DFT (LDA) run on Al4 Ta1 Zr1 (space group Imma) finished: DOS near EF (about ±0.4 eV) = 0.440 states/eV per atom
PET-OMAD-S (machine-learned potential) run on Ga1 N4 Sb3 (space group P-43m) finished: E_f = 0.64 eV per atom
DFT-PBE run on Ni4 Pb6 Tb1 (space group I-42m) finished: lattice parameter a = 6.937 angstrom, lattice parameter c = 10.05 angstrom
DFT-PBEsol run on Hf2 Nb1 O10 Zr2 (space group R-3m) (remark: doubtful) finished: DOS near EF (about ±0.4 eV) = 0.267 states/eV per atom
DFT (LDA) run on GeSi11 (space group C2) finished: E_f = 0.00 eV per atom
MACE-MPA-0 (machine-learned potential) run on Si3CGe2 (space group P3m1) finished: average volume per atom = 17.8 Å^3/atom
DFT-PBE run on O4 Ta1 W1 (space group Cmmm) finished: E_f = -2.25 eV per atom
PBE+D3(BJ) run on Mo2 S7 Se1 W2 (space group Pm), ε_biax = -2.4% in the (001) plane, all other strains zero (remark: doubtful) finished: electron effective mass = 0.72 m_0